1. alpha-aluminium oxide (R-3c, No. 167), La_{Al}-O_{i}, charge -1, spin 1/2, about C1 symmetry, nucleus: O with 3 Al at 1.80 to 1.99 Å and 1 O at 1.87 Å, part of the defect, 1.87 Å from the atom with the most spin: HSE06 (remark: this charge is never the stable one) Fermi contact hyperfine coupling a_iso of ¹⁷O -67.0 MHz, axial component of the ¹⁷O hyperfine tensor, (A∥ − A_iso)/2 -77.9 MHz, oxygen-17 quadrupole coupling constant (QCC) -4.71 MHz, asymmetry of the EFG tensor 0.64, net unpaired spin inside the atomic Voronoi polyhedron 0.440 electrons, site-projected net spin of s character (PAW sphere) 0.011 electrons
2. In-Ga-O in the amorphous phase (In:Ga at. ratio 3:1), In atom (bonded to 6 O at 2.10 to 2.32 Å), defect-free, quenched sample 6: LAK on r2SCAN geometries (remark: such values missed their lab check, which had only other elements; a learned potential made the glass) QCC C_Q for In-115 226 MHz